Simulation summary

rev-vdW-DF2 run on adsorbed Mo(CO)3 on Si-terminated tetragonal MoSi2(112) finished: shortest Mo-Si distance (adsorbate Mo, surface Si) = 2.69 angstrom, nearest-neighbour distance from adsorbate Mo to surface Mo = 3.31 angstrom, Mo–C bond length in the adsorbate = 2.00 angstrom, C–O bond length in the adsorbate = 1.16 angstrom
rev-vdW-DF2 run on MoO on the Si-terminated (110) surface of Mo5Si3 finished: shortest Mo-Si distance (adsorbate Mo, surface Si) = 2.44 angstrom, nearest-neighbour distance from adsorbate Mo to surface Mo = 3.09 angstrom, Mo–O bond length in the adsorbate = 1.69 angstrom